| compound | space group | functional | result |
|---|---|---|---|
| orthorhombic Tl₃HCl₄ | Pmn2₁ | r²SCAN+rVV10 | centre of gravity of the occupied Cl 3p states with respect to the top of the valence band -2.08 eV |
| monoclinic AgVP₂S₆ | P2/c | r²SCAN+rVV10 | centre of gravity of the occupied S 3p states with respect to the top of the valence band -3.15 eV |
| monoclinic CsCrP₂S₇ | C2 | DFT-r2SCAN | centre of gravity of the occupied S 3p states with respect to the top of the valence band -2.46 eV |
| orthorhombic KInCl₄ | Pnna | r²SCAN+rVV10 | centre of gravity of the occupied Cl 3p states with respect to the top of the valence band -0.99 eV |
| monoclinic Rb₃Pu₂TiSe₆ | C2/m | r²SCAN+rVV10 | centre of gravity of the occupied Ti 3d states with respect to the top of the valence band -2.14 eV; number of electrons in occupied 4p states per Se atom 4.8; centre of gravity of the occupied Se 4p states with respect to the top of the valence band -2.84 eV |
| orthorhombic Cs₂BeGeTe₄ | Fddd | r²SCAN+rVV10 | centre of gravity of the occupied Te 5s states with respect to the top of the valence band -10.23 eV; number of electrons in occupied 5p states per Te atom 4.5; centre of gravity of the occupied Te 5p states with respect to the top of the valence band -1.67 eV |
| rhombohedral KAcNb₆Cl₁₈ | R3 | r²SCAN+rVV10 | centre of gravity of the occupied Nb 4d states with respect to the top of the valence band -3.20 eV; number of electrons in occupied 3p states per Cl atom 5.3; centre of gravity of the occupied Cl 3p states with respect to the top of the valence band -4.36 eV |
| monoclinic K₃Pu₂SbTe₆ | C2/m | r²SCAN+rVV10 | centre of gravity of the occupied Sb 5s states with respect to the top of the valence band -8.41 eV; number of electrons in occupied 5p states per Sb atom 2.5; number of electrons in occupied 5s states per Te atom 1.7; centre of gravity of the occupied Te 5s states with respect to the top of the valence band -10.36 eV; number of electrons in occupied 5p states per Te atom 4.6; centre of gravity of the occupied Te 5p states with respect to the top of the valence band -1.83 eV |
| Rb4US5 | I4 | r²SCAN+rVV10 | centre of gravity of the occupied S 3p states with respect to the top of the valence band -1.34 eV |
| CsLiGd2S4 | Cmcm | r²SCAN+rVV10 | centre of gravity of the occupied S 3p states with respect to the top of the valence band -1.46 eV |
| Ca2CdSnCl8 | P2/m | r²SCAN+rVV10 | centre of gravity of the occupied Cl 3p states with respect to the top of the valence band -2.60 eV |
| Nd2TeS2 | P-3m1 | r²SCAN+rVV10 | centre of gravity of the occupied S 3p states with respect to the top of the valence band -2.40 eV |
| monoclinic K₂CeBr₄Cl₂ | C2/m | r²SCAN+rVV10 | centre of gravity of the occupied Br 4p states with respect to the top of the valence band -1.09 eV; number of electrons in occupied 3p states per Cl atom 5.4; centre of gravity of the occupied Cl 3p states with respect to the top of the valence band -1.62 eV |
| monoclinic USe₂Cl₂ | C2/m | r²SCAN+rVV10 | centre of gravity of the occupied Cl 3p states with respect to the top of the valence band -3.67 eV |
| tetragonal BaGa₂Te₄ | I422 | r²SCAN+rVV10 | centre of gravity of the occupied Te 5s states with respect to the top of the valence band -10.33 eV; number of electrons in occupied 5p states per Te atom 4.5; centre of gravity of the occupied Te 5p states with respect to the top of the valence band -1.78 eV |
| triclinic SrCeAg₂Br₈ | P1̄ | r²SCAN+rVV10 | centre of gravity of the occupied Br 4p states with respect to the top of the valence band -2.24 eV |
| monoclinic Cs₂Cu₂US₄ | C2/m | r²SCAN+rVV10 | centre of gravity of the occupied U 5f states with respect to the top of the valence band -0.98 eV; number of electrons in occupied 3p states per S atom 4.8; centre of gravity of the occupied S 3p states with respect to the top of the valence band -3.73 eV |
| cubic V₄SiSe₄S₄ | F4̄3m | DFT-r2SCAN | centre of gravity of the occupied S 3p states with respect to the top of the valence band -3.35 eV |
| monoclinic LaAsP | P2₁/c | DFT-r2SCAN | centre of gravity of the occupied As 4p states with respect to the top of the valence band -3.08 eV; number of electrons in occupied 3p states per P atom 3.7; centre of gravity of the occupied P 3p states with respect to the top of the valence band -2.42 eV |
| CsNaZrTe3 | Cmcm | r²SCAN+rVV10 | centre of gravity of the occupied Te 5p states with respect to the top of the valence band -1.58 eV |
| orthorhombic SrCu₂GeSe₄ | I222 | DFT-r2SCAN | centre of gravity of the occupied Se 4p states with respect to the top of the valence band -3.85 eV |
| monoclinic Ba₃Sn₂P₄ | P2₁/c | r²SCAN+rVV10 | centre of gravity of the occupied P 3p states with respect to the top of the valence band -1.63 eV |
| CrNpCl6 | C2/m | r²SCAN+U+rVV10 | centre of gravity of the occupied Cl 3p states with respect to the top of the valence band -3.73 eV |
| cubic ordered AlSb₀.₇₅As₀.₂₅ | P4̄3m | r²SCAN+rVV10 | centre of gravity of the occupied As 4s states with respect to the top of the valence band -11.18 eV; number of electrons in occupied 4p states per As atom 3.8; centre of gravity of the occupied As 4p states with respect to the top of the valence band -3.04 eV |
| orthorhombic Ba₂Ac₂Te₅ | Cmce | r²SCAN+rVV10 | centre of gravity of the occupied Te 5s states with respect to the top of the valence band -9.99 eV; number of electrons in occupied 5p states per Te atom 4.8; centre of gravity of the occupied Te 5p states with respect to the top of the valence band -1.67 eV |
| orthorhombic RbNp₂Br₁₁ | Ibam | r²SCAN+U | centre of gravity of the occupied Br 4p states with respect to the top of the valence band -1.37 eV |
| SrYAgTe2Se | Cmcm | r²SCAN+rVV10 | centre of gravity of the occupied Te 5p states with respect to the top of the valence band -2.14 eV; number of electrons in occupied 4p states per Se atom 5.0; centre of gravity of the occupied Se 4p states with respect to the top of the valence band -2.91 eV |
| triclinic Bi₁₄PdBr₁₆ | P1̄ | r²SCAN+rVV10 | centre of gravity of the occupied Br 4p states with respect to the top of the valence band -2.48 eV |
| NaAgSn2Br6 | R3 | r²SCAN+rVV10 | centre of gravity of the occupied Br 4p states with respect to the top of the valence band -2.55 eV |
| rhombohedral TlAgCa₂Cl₆ | R3 | r²SCAN+rVV10 | centre of gravity of the occupied Cl 3p states with respect to the top of the valence band -2.15 eV |
| Ga4SnSb2Se | I-42m | r²SCAN+rVV10 | centre of gravity of the occupied Sn 5p states with respect to the top of the valence band -2.51 eV; number of electrons in occupied 5s states per Sb atom 1.4; centre of gravity of the occupied Sb 5s states with respect to the top of the valence band -9.61 eV; number of electrons in occupied 5p states per Sb atom 3.4; centre of gravity of the occupied Sb 5p states with respect to the top of the valence band -2.94 eV; number of electrons in occupied 4p states per Se atom 4.3 |
| monoclinic Ge₃AsP₂ | C2/m | r²SCAN+rVV10 | centre of gravity of the occupied As 4p states with respect to the top of the valence band -3.39 eV; number of electrons in occupied 3p states per P atom 3.5; centre of gravity of the occupied P 3p states with respect to the top of the valence band -3.70 eV |